First-principles data

At the HSE06 (on a learned potential's structures, which DFT didn't relax again where its forces were small, with any size correction from that potential's own relaxations, and in HSE06's lattice) level, monoclinic titanium vanadium oxide (Ti3V2O9) in C2/c, no. 15 (remark: here with no correction for the supercell's size) shows an O vacancy migration barrier for 3D diffusion (HSE06) of 2.12 eV.
At the a search for hops corrected in HSE06 (with a learned potential, which alone relaxed some or all structures) level, orthorhombic Sr2CuO3 (distrontium cuprate) in Immm, no. 71 shows an O vacancy migration barrier for 3D diffusion (HSE06) of 2.21 eV.
According to a search for hops corrected in HSE06 (with a learned potential, which alone relaxed some or all structures), Ba2CuO3 in Immm (remark: here with no correction for the supercell's size) has an O vacancy migration barrier for 3D diffusion (HSE06) of 1.93 eV.
At the HSE06 (on a learned potential's structures, which DFT didn't relax again where its forces were small, with any size correction from that potential's own relaxations, and in HSE06's lattice) level, orthorhombic-I HfO2 in Pbca (ion: O, by: vacancy, directions: 3) shows an O vacancy migration barrier for 3D diffusion (HSE06) of 0.62 eV.
According to a search for hops corrected in HSE06 (with a learned potential, which alone relaxed some or all structures), BaLa2NiO5 in Immm (ion: O, by: vacancy, directions: 3) (remark: here with no correction for the supercell's size) has an O vacancy migration barrier for 3D diffusion (HSE06) of 0.81 eV.
At the a search for hops corrected in HSE06 (with a learned potential, which alone relaxed some or all structures) level, Ce6Cu2ZrO16 in Fddd (ion: O, by: vacancy, directions: 3) (remark: here with no correction for the supercell's size) shows an O vacancy migration barrier for 3D diffusion (HSE06) of 0.31 eV.
According to a search for hops corrected in HSE06 (with a learned potential, which alone relaxed some or all structures), rhombohedral La7MgMn4Fe3O24 in R3, no. 146 (ion: O, by: vacancy, directions: 3) (remark: here with no correction for the supercell's size) has an O vacancy migration barrier for 3D diffusion (HSE06) of 0.68 eV.
According to a search for hops corrected in HSE06 (with a learned potential, which alone relaxed some or all structures), rhombohedral SmNiO3 (samarium nickelate) in R-3, no. 148 (ion: O, by: vacancy, directions: 3) has an O vacancy migration barrier for 3D diffusion (HSE06) of 0.73 eV.
According to a search for hops corrected in HSE06 (with a learned potential, which alone relaxed some or all structures), tetragonal copper thorium oxide (Cu2ThO4) in I4_1/a, no. 88 (ion: O, by: vacancy, directions: 3) has an O vacancy migration barrier for 3D diffusion (HSE06) of 0.51 eV.
At the a search for hops corrected in HSE06 (with a learned potential, which alone relaxed some or all structures) level, rhombohedral TlNbO3 (thallium niobate) in R3m, no. 160 (ion: O, by: vacancy, directions: 3) (remark: here with no correction for the supercell's size) shows an O vacancy migration barrier for 3D diffusion (HSE06) of 0.11 eV.
At the a search for hops corrected in HSE06 (with a learned potential, which alone relaxed some or all structures) level, La2NiGeO6 in R-3 (ion: O, by: vacancy, directions: 3) (remark: here with no correction for the supercell's size) shows an O vacancy migration barrier for 3D diffusion (HSE06) of 0.74 eV.
At the HSE06 (on a learned potential's structures, which DFT didn't relax again where its forces were small, with any size correction from that potential's own relaxations, and in HSE06's lattice) level, tetragonal barium hafnium titanium oxide (Ba4HfTi3O12) in I4mm, no. 107 (remark: here with no correction for the supercell's size) shows an O vacancy migration barrier for 3D diffusion (HSE06) of 0.59 eV.
At the HSE06 (on a learned potential's structures, which DFT didn't relax again where its forces were small, with any size correction from that potential's own relaxations, and in HSE06's lattice) level, pyrochlore calcium pyrotantalate (ion: O, by: vacancy, directions: 3) shows an O vacancy migration barrier for 3D diffusion (HSE06) of 3.02 eV.